Formula; Symmetry; Case; Functional; Ga binding energy (one added atom) [eV]; Relaxation volume of one Ga interstitial [Å^3]; M_tot(host cell + one Ga atom) − M_tot(host cell) [Bohr magnetons]
As2Pa; P4/nmm, #129; Ga interstitial defect (Ga_{i}); r2SCAN meta-GGA; -2.07; 24.2; 2.39